First-principles data

Rb3NbPo2Se2 (space group Fmm2) / r2SCAN+rVV10 / average atomic basin volume of rubidium from Bader analysis: 30.9 Å3 / average atomic basin volume of niobium from Bader analysis: 17.9 Å3 / average atomic basin volume of polonium from Bader analysis: 59.2 Å3 / average atomic basin volume of selenium from Bader analysis: 46.2 Å3
VRh4Ga3 (space group P4/mmm) / r²SCAN / d(log moment)/d(log volume): 0.77 / bulk modulus −V(∂P/∂V): 209 GPa
CuCr$_{2}$S$_{4}$ (space group Fd$\bar{3}$m) / r²SCAN / imaginary dielectric function ε$_{2}$ (interband only) at 3 eV: 7.5 / imaginary dielectric function ε$_{2}$ (interband only) at 5 eV: 4.5
BaPtIn$_{6}$ (space group P4/mmm) / r²SCAN / bare Drude plasma energy: 4.81 eV / lowest principal unscreened plasma frequency: 3.42 eV / lowest plasmon frequency: 11.18 eV / quasi-static Q$_{LSPR}$ (−ε$_{1}$/ε$_{2}$) at 633 nm: 0.07 / solar absorptance of an opaque sample: 37 % / fraction of daylight transmitted by a 10-nm-thick film: 19 %